| Crystal | Space group | Case | Method | Remark | Effective mass of electrons [mₑ] |
|---|---|---|---|---|---|
| CO₂ | Pbcn, no. 60 | pressure: 4 GPa | HISS | - | 0.77 |
| BaSrSbBr | R3m | - | PBEsol | - | 0.39 |
| Sr₁₀N₄SeS₃ | P1, no. 1 | - | PBEsol | - | 0.27 |
| C16H4F6P2Se2 | P-1 | - | HSE06+D3 | - | 3.82 |
| SrLa₂SnO₆ | R3, no. 146 | (0001) biaxial strain, ε = +1% | HSE06 | - | 0.50 |
| C7BrF4N | Pna21 | at 4 GPa | r²SCAN+D3(BJ)+SOC | - | 2.77 |
| C₂₂H₁₄N₂ | P2₁/c, no. 14 | pressure: 1 GPa | rVV10 | - | 1.32 |
| Al₄GaSb₅ | I-4, no. 82 | - | r2SCAN | doubtful | 0.29 |
| CH3Cl3Sn | Pnma | at 4 GPa | r²SCAN+D3(BJ) | - | 0.70 |
| Li₂CdSTe | P3m1, no. 156 | (0001) biaxial strain, ε = +1.5% | WC | - | 0.16 |
| SbSe₂ | C2, no. 5 | - | r²SCAN+D3(BJ) | doubtful | 0.30 |
| Xe | P63/mmc | at 4 GPa | HSE06+D3 | - | 0.30 |
| MgZn4S3Se2 | R3m | - | LDA | - | 0.14 |
| InPF₆ | R-3, no. 148 | - | PBEsol | - | 0.70 |
| PbZrO₃ | R-3c, no. 167 | +1.5% [1-100]/[0001] shear strain | PBEsol | - | 0.37 |
| Bi₂Sb₄SeTe₈ | P3m1, no. 156 | - | AK13 | - | 0.95 |
| SrMg₂Bi₂O₈ | R-3, no. 148 | - | r2SCAN | - | 0.32 |
| Ta₂MoO₈ | Cmm2, no. 35 | - | MS2 | doubtful | 3.58 |
| AgPbSeF | P4/nmm, no. 129 | (001) biaxial strain, ε = -2% | PBEsol | doubtful: two programs disagree under PBEsol | 0.32 |
| SrPbO₃ | I4/mcm, no. 140 | - | r2SCAN | - | 0.24 |
| PtN2 | Pa-3 | +1.6% biaxial strain in the (001) plane | r2SCAN | - | 0.49 |
| Cs₂TaOBr₅ | I4mm, no. 107 | at the lattice parameters of Cs₂TaOCl₅ | r2SCAN | doubtful | 1.00 |
| C4Si | R3m | - | r2SCAN | - | 0.43 |
| Cs2HfClBr5 | I4mm | - | r2SCAN | doubtful | 1.59 |
| C₆H₇NO₃ | P2₁/m, no. 11 | pressure: 6 GPa | HSE03 | - | 2.44 |
| Ca₂Al₂Te₅ | P-3m1, no. 164 | - | HLE16 | - | 0.23 |
| Sc₂In₂Al₃N₇ | Cm, no. 8 | -0.8% [010] uniaxial strain | r2SCAN | - | 0.87 |
| Rb2SnBr2I2 | I4/mmm | - | r2SCAN | - | 0.20 |
| CuBSSe | Cc, no. 9 | - | mBJ | - | 0.44 |
| MgCu₂F₁₂ | P-4m2, no. 115 | - | rev-vdW-DF2 | doubtful | 0.77 |
| Cd3Pb2Se4Te | R3m | - | BEEF-vdW | doubtful: the gap is so narrow that the bands may be inverted | 0.20 |
| InGaAl₄Sb₄P₂ | Cm, no. 8 | - | EV93 | - | 0.14 |